Calculated properties

| formula | system | functional | remark | result |
|---|---|---|---|---|
| a 5-atom Pd cluster on Ta(110) | lowest heaped or upright form | r2SCAN+rVV10 | - | shortest intracluster Pd–Pd distance 2.62 Å; nearest-neighbor distance to a surface Ta atom 2.52 Å; net Bader charge of the cluster -2.78 e; Σm_Hirshfeld over the cluster atoms (spin only) 0.0 μB; adhesion energy of the cluster to the support, without cluster relaxation energy (positive = attractive) 15.89 eV |
| 5-atom Pd cluster on bare W-terminated WC(0001) | energetically best mounded or standing shape | r2SCAN+rVV10 | - | shortest intracluster Pd–Pd distance 2.58 Å; nearest-neighbor distance to a surface W atom 2.58 Å; net Bader charge of the cluster -2.05 e; Σm_Hirshfeld over the cluster atoms (spin only) 0.0 μB; adhesion energy of the cluster to the support, without cluster relaxation energy (positive = attractive) 14.17 eV |
| 2-atom Pd cluster on bare Ti-terminated TiN(111) | most stable flat-lying geometry | GGA-PBEsol | includes a change of the slab's own moment; the slab's magnetism may be an artefact | shortest intracluster Pd–Pd distance 2.88 Å; nearest-neighbor distance to a surface Ti atom 2.51 Å; net Bader charge of the cluster -1.78 e; Σm_Hirshfeld over the cluster atoms (spin only) 0.0 μB; adhesion energy of the cluster to the support, without cluster relaxation energy (positive = attractive) 9.17 eV |
| Pd_3 cluster on the clean AlN(10-10) surface | most stable flat-lying geometry | r2SCAN+rVV10 | - | shortest intracluster Pd–Pd distance 2.58 Å; nearest-neighbor distance to a surface N atom 2.13 Å; net Bader charge of the cluster -0.67 e; Σm_Hirshfeld over the cluster atoms (spin only) 1.6 μB; adhesion energy of the cluster to the support, without cluster relaxation energy (positive = attractive) 6.18 eV |
| a 4-atom Pd cluster on bare α-Al2O3(0001) | lowest heaped or upright form | r2SCAN+rVV10 | - | shortest intracluster Pd–Pd distance 2.53 Å; nearest-neighbor distance to a surface O atom 2.18 Å; net Bader charge of the cluster -0.21 e; Σm_Hirshfeld over the cluster atoms (spin only) 1.9 μB; adhesion energy of the cluster to the support, without cluster relaxation energy (positive = attractive) 3.38 eV |
| Pd cluster with 5 atoms on Mo(110) | energetically best mounded or standing shape | r2SCAN+rVV10 | - | shortest intracluster Pd–Pd distance 2.60 Å; nearest-neighbor distance to a surface Mo atom 2.49 Å; net Bader charge of the cluster -1.95 e; Σm_Hirshfeld over the cluster atoms (spin only) 0.0 μB; adhesion energy of the cluster to the support, without cluster relaxation energy (positive = attractive) 13.72 eV |
| Pd_2/ML-WSe2 (ML = monolayer) | most stable flat-lying geometry | r2SCAN+rVV10 | - | shortest intracluster Pd–Pd distance 3.02 Å; nearest-neighbor distance to a surface Se atom 2.39 Å; net Bader charge of the cluster 0.08 e; Σm_Hirshfeld over the cluster atoms (spin only) 0.0 μB; adhesion energy of the cluster to the support, without cluster relaxation energy (positive = attractive) 3.75 eV |
| a 3-atom Pd cluster on monolayer h-BN | lowest flat-lying form | r2SCAN+rVV10 | - | shortest intracluster Pd–Pd distance 2.55 Å; nearest-neighbor distance to a surface B atom 2.27 Å; net Bader charge of the cluster 0.07 e; Σm_Hirshfeld over the cluster atoms (spin only) 1.8 μB; adhesion energy of the cluster to the support, without cluster relaxation energy (positive = attractive) 1.28 eV |
| Pd cluster with 5 atoms on Cu(111) | energetically best mounded or standing shape | r2SCAN+rVV10 | - | shortest intracluster Pd–Pd distance 2.64 Å; nearest-neighbor distance to a surface Cu atom 2.47 Å; net Bader charge of the cluster -0.64 e; Σm_Hirshfeld over the cluster atoms (spin only) 0.0 μB; adhesion energy of the cluster to the support, without cluster relaxation energy (positive = attractive) 9.28 eV |
| Pd cluster with 4 atoms on W(110) | most stable flat-lying geometry | r2SCAN+rVV10 | - | shortest intracluster Pd–Pd distance 2.76 Å; nearest-neighbor distance to a surface W atom 2.54 Å; net Bader charge of the cluster -2.05 e; Σm_Hirshfeld over the cluster atoms (spin only) 0.0 μB; adhesion energy of the cluster to the support, without cluster relaxation energy (positive = attractive) 17.27 eV |
| 3-atom cluster of palladium on an α-cristobalite SiO2(101) slab terminated with 4.9 single silanols nm⁻² | most stable flat-lying geometry | r2SCAN+rVV10 | the flat form isn't level | shortest intracluster Pd–Pd distance 2.45 Å; nearest-neighbor distance to a surface H atom 2.20 Å; net Bader charge of the cluster 0.06 e; Σm_Hirshfeld over the cluster atoms (spin only) 0.1 μB; adhesion energy of the cluster to the support, without cluster relaxation energy (positive = attractive) 1.65 eV |